Simulation summary

La2Ir2AlGa2 (Cm) by MACE-MPA-0 (machine-learned potential) → V/N 21 Å3/atom
Zr8Co2IrPt (No. 89), 1:1 superlattice by DFT-PBEsol → ΔEf -0.5 eV atom⁻¹
Ba3PtPd4Au4 (No. 12), 1:1 superlattice by MS1 (remark: doubtful: it includes the strain energy of another functional's geometry) → ΔEf -0.6 eV atom⁻¹
VCr2 (No. 227) by revTPSS → density of states within about 0.4 eV of the Fermi energy 1.206 states/eV per atom